First-principles data

crystal; symmetry; system; theory; surface energy [J/m2]
LiHf2N3; Cmcm, No. 63; (001) face; r²SCAN; 1.20
Tl2Ru2O7 pyrochlore; -; (331) face; r²SCAN; 1.04
Ag8Cd3HfGe4Te12Se4; Cm, No. 8; (20-1) face; r2SCAN+rVV10; 0.30
LiNi5Si3; P6_3/mcm, No. 193; (10-10) face, no spin; r²SCAN; 1.58
Ba2Al7Si; P-4m2; (101) surface; r²SCAN; 0.85
Gd4Bi3; I-43d, No. 220; (411) face; r2SCAN+rVV10; 1.03
PbCuAsS3; Pmn2_1, No. 31; (001) face; r2SCAN+rVV10; 0.48
Y2Ir2Cu; Immm, No. 71; (112) face; r²SCAN; 1.43